Relaxed structures from a DFT study of interstitial O near the interface of amorphous HfO2 on amorphous InGaZnO4

They can include metastable forms and reference structures, such as a clean host or a free molecule. Learned potentials proposed many of the starting structures, and made any amorphous part.

A periodic cell (Ga40Hf80In40O321Zn40, charge -1, net moment 1 μB), relaxed in HSE06:
521
Lattice="11 11 0 -11 11 0 0 0 26.3517" pbc="T T T"
O -4.936 8.419 0.121
O 6.062 8.425 0.102
O -3.116 12.09 0.057
O 7.916 12.081 0.056
In 1.715 9.329 0.247
In -9.279 9.326 0.253
O 4.369 5.738 0.427
O 4.372 16.738 0.43
O -5.794 11.092 0.464
O 5.177 11.11 0.484
Ga 0.861 4.336 0.7
O -7.558 8.293 0.659
O 3.432 8.291 0.664
Ga 0.863 15.346 0.726
In -1.397 2.102 0.925
O -0.611 5.608 0.874
In -1.453 13.161 0.905
O -0.608 16.625 0.9
Zn -5.751 13.034 0.995
Zn 5.222 13.046 1.021
O 0.188 7.978 1.126
O 0.193 18.987 1.13
O -3.328 9.814 1.517
O 7.677 9.794 1.504
Zn -4.034 7.46 1.585
Zn 6.988 7.524 1.601
O -3.813 5.402 1.694
O -3.806 16.444 1.69
In -6.132 9.572 1.808
In 4.833 9.579 1.809
In -1.302 9.527 1.87
O -10.244 10.3 1.871
O 0.732 10.304 1.858
In -9.101 12.044 1.903
In 1.873 12.052 1.922
In -1.291 20.537 1.904
O 0.757 2.834 1.969
O 1.847 5.373 1.956
Zn 7.277 11.607 2.048
O 0.755 13.857 1.998
O 1.848 16.383 1.982
Zn -3.716 11.614 2.087
Ga -1.995 5.502 2.217
In 3.639 6.618 2.198
O -7.345 13.166 2.183
O 3.635 13.162 2.217
Ga -1.995 16.543 2.249
In 3.643 17.614 2.193
O -2.229 7.445 2.313
O -2.217 18.467 2.342
O -4.396 13.43 2.386
O 6.608 13.415 2.387
Ga 0.648 6.76 2.455
Ga 0.658 17.784 2.472
O -1.754 3.657 2.631
O -1.764 14.701 2.65
O -1.755 11.931 2.692
O 9.27 11.855 2.672
O -5.644 7.754 2.782
O 5.355 7.766 2.773
O -7.768 10.477 2.779
O 3.194 10.452 2.82
Zn 2.957 3.793 2.871
Zn 2.955 14.794 2.921
Zn -4.79 15.233 2.908
Zn 6.206 15.21 2.965
O 1.974 7.832 3.103
O 2.002 18.843 3.106
O 4.51 4.899 3.445
O 5.857 10.842 3.38
O -5.131 10.851 3.409
O 4.502 15.915 3.479
O -0.539 5.92 3.621
Ga -9.304 9.639 3.568
Ga 1.62 9.623 3.562
Zn 4.241 11.931 3.71
Zn -6.742 11.955 3.7
O -0.519 16.954 3.653
In 0.109 3.837 3.784
In 0.099 14.865 3.807
O -0.723 9.307 3.929
Zn 8.175 13.436 3.853
Zn -2.838 13.482 3.863
O -0.706 20.284 3.953
O -9.771 11.621 4.103
O 1.203 11.627 4.097
O -3.346 5.997 4.548
In -1.9 7.601 4.519
O 1.999 4.031 4.553
In 10.219 11.338 4.63
In -0.818 11.386 4.611
O 1.988 15.038 4.596
O -3.319 17 4.554
In -1.863 18.597 4.584
In 5.803 7.2 4.74
In -5.217 7.193 4.753
Ga 6.851 10.385 4.829
O 3.685 6.845 4.911
Ga -4.164 10.389 4.877
O -3.725 8.654 4.988
O 7.292 8.657 4.978
O 6.783 14.293 5.015
O 3.679 17.87 4.976
O -4.201 14.299 5.061
O -0.782 2.624 5.185
O 8.193 11.668 5.227
O -0.792 13.69 5.236
O -2.824 11.676 5.269
O 2.042 9.44 5.408
O -8.78 9.52 5.375
O -7.234 12.723 5.39
O 3.74 12.706 5.394
In 3.651 4.845 5.511
In 3.613 15.878 5.569
Ga -3.744 4.82 5.909
Ga -3.723 15.842 5.929
Ga 2.993 8.028 6.085
Ga -7.99 8.077 6.145
In -8.944 11.606 6.089
In 2.004 11.639 6.081
Zn -5.55 13.169 6.083
Zn 5.434 13.17 6.06
O -5.365 5.621 6.312
O 5.639 5.641 6.292
O 5.97 11.104 6.289
O -5.024 11.092 6.358
O -1.09 7.496 6.46
O -0.038 10.753 6.504
O 0.008 21.674 6.534
O -1.123 18.497 6.555
O 4.74 8.49 6.676
O -6.236 8.489 6.757
Zn 0.374 8.794 6.761
Ga -0.353 3.042 6.932
Ga -0.374 14.11 6.99
Zn 0.32 19.754 6.98
Ga -3.259 11.99 7.121
Ga 7.736 11.973 7.078
O 1.82 7.423 7.34
O 0.072 4.761 7.396
O -2.672 4.885 7.409
Ga 4.865 10.161 7.429
O 1.821 18.489 7.395
O 3.308 4.498 7.519
Ga -6.123 10.155 7.513
O -2.683 15.917 7.453
O 1.012 1.913 7.574
Ga -1.242 6.084 7.584
O 0.992 12.944 7.598
O 3.266 15.553 7.576
O 0.022 15.809 7.569
Zn -5.446 6.97 7.735
Zn 5.53 6.997 7.716
O -7.867 10.716 7.734
O 3.118 10.707 7.67
O -4.524 13.257 7.73
O 6.493 13.255 7.68
O -1.794 2.165 7.753
O -1.802 13.188 7.801
Ga -1.295 17.165 7.784
Zn 1.752 5.602 8.033
O 8.452 10.583 8.036
O -2.536 10.606 8.095
Zn 1.718 16.657 8.139
In -0.597 11.398 8.446
In 10.376 11.385 8.435
O -3.809 7.296 8.692
O 7.167 7.302 8.659
O 0.575 9.504 8.82
In -3.188 3.436 8.944
O 5.744 10.414 8.983
In -3.19 14.483 8.963
O 0.556 20.575 8.995
O -5.235 10.44 9.07
Zn 2.063 13.232 9.141
Zn 2.026 2.233 9.154
Ga 4.211 4.535 9.204
O 4.494 6.436 9.239
In 7.511 9.206 9.248
Ga 2.357 9.975 9.217
O -0.763 6.642 9.329
In -3.432 9.199 9.277
Ga -8.631 9.994 9.287
Ga 4.187 15.521 9.277
O 4.527 17.429 9.269
Zn -5.492 12.429 9.482
Zn 5.51 12.363 9.457
O 3.96 13.658 9.504
O -0.789 17.808 9.484
O -7.086 13.705 9.568
O 2.377 5.389 10.032
O -7.335 8.912 9.984
O 3.606 8.879 9.97
O -4.928 15.474 9.958
O 6.126 15.479 10.004
Ga -0.104 8.297 10.064
O 2.441 16.352 10.104
O 2.133 11.432 10.248
O -8.807 11.487 10.297
O 7.17 12.94 10.286
O -3.806 12.975 10.31
O -0.911 0.954 10.38
O -0.911 11.923 10.41
In -4.658 6.588 10.543
In 6.314 6.557 10.531
Ga 3.139 7.116 10.524
Ga 3.196 18.125 10.533
Ga -0.131 19.64 10.488
O -1.985 3.94 10.638
O -1.716 9.008 10.598
O 9.096 9.257 10.687
O -2.126 15.06 10.726
Ga -1.39 5.664 10.791
O 1.276 2.75 10.903
O 1.426 13.703 10.944
Ga -1.379 16.787 10.92
O 1.38 7.862 11.075
O 6.357 8.727 11.059
O -4.509 8.788 11.088
Ga 4.822 9.801 11.142
Ga -6.075 9.867 11.078
O 1.485 18.797 11.055
O 4.984 11.611 11.276
O -5.965 11.695 11.322
In -2.682 11.663 11.377
In 8.348 11.659 11.379
Ga 1.636 4.42 11.508
Zn -10.354 11.617 11.526
O -2.867 17.604 11.536
O -2.828 6.436 11.606
Zn 0.653 11.591 11.553
In 3.384 12.825 11.567
In -7.628 12.866 11.59
Ga 1.758 15.361 11.625
Zn -4.169 14.405 11.721
Zn 6.831 14.392 11.699
O 0.014 5.254 11.898
O -6.405 6.728 11.883
O 4.49 6.664 11.861
O 0.01 16.042 11.911
O 3.584 14.906 12.068
O 3.3 3.917 12.221
O 0.32 20.742 12.22
In -1.091 3.187 12.53
In -2.413 8.434 12.538
In 8.152 8.521 12.504
In -1.174 14.216 12.477
O 0.317 9.939 12.581
O -6.768 9.414 12.749
O 4.055 9.325 12.766
Ga 4.388 5.166 12.905
O 7.609 10.607 12.949
O -3.058 13.14 12.926
O 7.983 13.221 12.874
Ga 4.454 16.221 12.912
Ga 1.204 19.201 12.918
Ga 1.049 8.298 12.967
O -2.86 10.492 13.017
O -0.399 18.233 13.143
O -0.283 1.36 13.17
O -0.193 12.564 13.193
O -4.992 15.332 13.165
O 6.192 15.534 13.188
O -8.4 11.98 13.296
O 2.678 12.004 13.339
O -0.625 7.475 13.357
Zn -5.489 8.228 13.429
O 2.177 17.588 13.444
O 1.988 6.657 13.479
Zn 5.297 8.128 13.501
O 0.921 3.782 13.608
O 1.368 14.871 13.594
Zn -3.261 5.809 13.731
O -3.779 7.642 13.83
O 6.989 7.581 13.904
Zn 10.33 10.429 13.92
Zn -0.751 10.722 13.935
O -1.66 4.625 13.984
Hf 0.197 5.702 14.122
Zn -7.694 10.307 14.129
Hf 0.302 16.6 14.123
Zn 3.218 10.289 14.175
O -1.358 15.398 14.152
O -1.512 19.669 14.215
Hf 1.347 2.013 14.462
Hf 1.45 13.085 14.468
Hf -3.592 12.002 14.649
Hf 7.331 11.969 14.553
O 4.293 5.545 14.746
O 1.853 19.807 14.678
O 1.808 8.801 14.783
O 4.271 16.472 14.758
O 5.595 13.243 15.057
O -5.312 13.303 15.125
Zn -2.603 18.203 15.186
Hf 2.954 7.092 15.304
O -6.292 8.208 15.286
O 8.852 10.947 15.31
Hf -5.17 15.329 15.292
Hf 3.02 18.096 15.269
O 4.614 8.259 15.391
O -2.066 10.902 15.4
Hf 5.695 15.21 15.406
O -10.43 11.213 15.456
O 0.629 11.254 15.511
O -3.677 5.251 15.735
O -4.955 10.837 15.693
O 6.017 10.838 15.739
O 8.36 13.411 15.698
O 1.628 5.599 15.835
O -2.577 13.377 15.759
O -8.209 13.553 15.82
O -3.571 16.363 15.823
O 1.608 16.659 15.844
O -0.811 6.01 15.902
O 2.878 13.594 15.877
O -0.888 17.141 15.887
O 0.056 2.701 15.964
O -7.689 10.742 16.025
O 0.159 13.723 15.996
O 3.28 10.743 16.072
Hf -1.852 4.264 16.189
Hf -1.771 15.25 16.203
Hf -1.11 1.123 16.521
Hf 4.5 12.243 16.531
Hf -6.499 12.293 16.489
Hf -0.999 12.128 16.583
Hf -5.175 9.039 16.748
Hf -9.68 9.726 16.691
Hf 1.305 9.714 16.723
O 7.636 8.164 16.776
Hf 5.84 9.044 16.761
O -3.493 8.077 16.931
O 2.396 18.859 17.117
O 2.391 7.809 17.177
O -0.209 8.242 17.152
O -0.18 19.278 17.178
O -5.558 15.264 17.29
O 5.381 15.256 17.341
Hf 0.571 6.383 17.436
Hf 1.722 3.328 17.453
Hf 1.761 14.335 17.485
Hf 0.605 17.433 17.463
O -0.144 4.327 17.623
O -0.124 15.375 17.6
O -0.523 10.59 17.839
O 10.437 10.614 17.814
O -5.924 7.394 17.872
O 5.202 7.387 17.902
O -2.698 4.612 17.976
O -5.188 12.443 18.023
O -2.662 15.533 18.019
Hf -4.262 6.092 18.127
Hf -1.967 8.752 18.144
O 5.834 12.461 18.053
Hf -4.263 16.973 18.144
O -7.552 13.283 18.225
Hf -1.933 19.775 18.177
O -1.693 1.985 18.28
O -8.763 10.27 18.333
O -1.639 12.965 18.313
O 3.458 13.262 18.282
O 2.242 10.247 18.373
O 2.077 5.12 18.547
O -5.9 9.895 18.51
O 5.094 9.907 18.497
O 2.095 16.146 18.549
O -3.037 10.41 18.578
O 7.947 10.394 18.582
O 1.018 2.009 18.713
O 1.026 13.02 18.726
Hf -7.454 8.493 18.999
Hf 3.55 8.489 19.023
Hf -5.806 14.186 19.115
O -2.871 18.157 19.118
O -2.885 7.174 19.186
Hf 5.209 14.205 19.154
Hf -1.178 3.782 19.292
O -0.413 6.111 19.317
Hf -1.148 14.773 19.303
O -0.404 17.099 19.323
Hf 9.661 11.458 19.625
O -5.169 5.284 19.686
O 1.674 7.765 19.712
Hf -4.698 11.243 19.74
Hf -1.336 11.416 19.656
Hf -8.465 11.844 19.672
Hf 2.555 11.836 19.692
O -5.141 16.201 19.703
O 1.659 18.758 19.663
Hf 6.304 11.253 19.751
O -1.029 8.919 19.987
O -1.025 19.88 20.002
O -4.189 13.457 20.147
O 6.83 13.498 20.178
Hf 1.379 5.757 20.366
O -6.474 12.26 20.35
O 4.553 12.265 20.383
Hf 1.388 16.758 20.381
O -2.365 4.778 20.538
O -6.743 7.589 20.642
O 4.271 7.554 20.64
O -8.025 9.909 20.601
O 3.023 9.904 20.614
O -10.506 11.15 20.596
O 0.516 11.154 20.621
O -2.333 15.761 20.57
O -1.309 2.212 20.74
O 0.407 4.041 20.742
O 0.443 15.03 20.746
O -1.3 13.197 20.765
O -6.845 14.812 20.782
O 4.166 14.823 20.798
Hf -1.748 6.693 20.902
O -2.901 11.17 20.933
O 8.112 11.175 20.922
Hf -1.742 17.698 20.889
Hf 0.792 9.106 21.038
Hf 0.805 20.11 21.029
O -5.021 9.917 21.43
O 5.988 9.918 21.435
O -8.748 12.978 21.39
O 2.278 12.976 21.406
Hf 4.663 5.692 21.6
Hf 4.675 16.715 21.587
Hf -3.468 3.55 21.735
O 0.159 7.022 21.747
Hf -3.501 14.526 21.7
O 0.172 18.017 21.739
O -3.111 18.827 21.829
Hf 0.367 2.248 21.871
O -3.089 7.829 21.867
Hf 0.386 13.233 21.872
O 2.542 5.918 21.984
O 2.554 16.934 21.989
Hf -6.817 9.218 22.239
O -4.49 5.211 22.282
Hf 4.192 9.225 22.257
Hf -6.89 13.319 22.307
Hf 4.129 13.328 22.328
O -4.485 16.204 22.278
Hf -3.104 9.779 22.398
Hf 7.911 9.771 22.377
O 2.082 8.681 22.6
O -0.94 9.553 22.584
O 2.076 19.685 22.598
O -0.931 20.538 22.577
O -6.968 11.216 22.832
O -2.055 5.636 22.856
O 4.05 11.221 22.853
O -4.857 13.419 22.865
O 6.17 13.432 22.892
O -2.033 16.695 22.87
O -5.914 7.386 23.075
O 5.085 7.388 23.084
O -2.26 2.879 23.22
O 4.146 4.279 23.209
O -2.323 13.927 23.233
O 4.149 15.281 23.215
O 0.59 0.82 23.448
Hf 1.536 6.955 23.44
Hf 1.533 17.962 23.449
O 0.41 3.394 23.525
O 0.599 11.82 23.462
O 0.382 14.386 23.527
Hf -3.75 17.732 23.546
Hf -3.754 6.73 23.56
O -2.493 11.122 24.019
O 8.515 11.114 24.011
O -3.766 8.776 24.115
O 7.26 8.769 24.098
Hf -1.315 4.424 24.326
O -7.753 13.102 24.285
O 3.25 13.11 24.302
Hf -1.32 15.432 24.326
Hf -0.609 10.422 24.377
Hf 10.403 10.406 24.369
O -7.024 9.267 24.489
O 3.971 9.272 24.505
O 0.099 6.022 24.589
O -4.882 11.328 24.571
O 6.125 11.324 24.595
Hf -3.704 13.019 24.571
Hf 7.342 12.99 24.56
O 0.098 17.024 24.599
O 2.962 6.346 24.69
O 2.959 17.352 24.696
O -5.109 5.862 24.891
O 0.619 8.639 24.895
Hf -6.875 11.237 24.861
Hf 4.126 11.245 24.881
O -5.109 16.855 24.88
O 0.628 19.631 24.897
Hf 1.199 2.06 24.991
Hf 1.189 13.07 25.007
Hf 3.997 4.368 25.174
O -2.503 6.386 25.245
Hf 3.983 15.368 25.176
Hf -6.415 7.435 25.315
Hf 4.583 7.433 25.316
O -2.512 17.363 25.266
O -2.809 3.649 25.52
O -2.777 14.63 25.577
O -5.446 14.083 25.727
Hf -0.84 7.282 25.85
Hf -3.722 10.046 25.787
Hf 7.296 10.028 25.776
O 5.532 14.1 25.766
O -0.183 0.786 25.922
O -0.288 3.325 25.927
O -1.697 9.255 25.888
O -0.21 11.817 25.927
O -0.278 14.354 25.937
Hf -0.841 18.277 25.864
O -1.692 20.243 25.874
O 2.244 3.699 25.985
O 2.239 14.703 26
O -8.612 11.374 26.114
O 2.373 11.38 26.126
Zn -4.127 15.866 26.234
Zn -4.196 4.797 26.253
